Simulation summary

Task: estimate the r2SCAN result for rhombohedral CaIrF₆ in R3̄.
Answer: C15 -5.1 GPa

Q: What does r2SCAN+U+rVV10 give for monoclinic Fe₃Br₈ in C2/m?
A: The heat of formation is -0.66 eV atom⁻¹.

Task: estimate the r2SCAN+U result for Sr16V8O31 in P1.
Answer: depth of the other spin channel's band edge below the valence band maximum 0.49 eV and onset of opposite-spin states above the bottom of the conduction band 0.13 eV

Q: What does r2SCAN give for tetragonal NbNi₁₅Ge₄ in P4/mmm?
A: The occupation n_4d per Nb atom is 4.4, the centre of gravity of the occupied Nb 4d states with respect to the Fermi energy is -3.89 eV, the occupation n_3d per Ni atom is 8.9, the centre of gravity of the occupied Ni 3d states with respect to the Fermi energy is -2.21 eV, the occupation n_4s per Ge atom is 1.5 and the centre of gravity of the occupied Ge 4s states with respect to the Fermi energy is -9.99 eV.